First-principles data

1. tetragonal Rb$_2$PdH$_2$ (I4/mmm), (110) facet, 9.0 Å film: LDA electron affinity (EA) 2.29 eV
2. monoclinic ordered CdSe$_{0.75}$Te$_{0.25}$ (Pm), neutral vacant Se site (Va$_{\mathrm{Se}}$) (site 3 of 3), 32-atom cell: evGW@r²SCAN theoretical maximum bandgap in the neighbourhood of the Fermi energy 2.151 eV, theoretical HOMO-LUMO energy gap ΔE$_{HL}$ 2.151 eV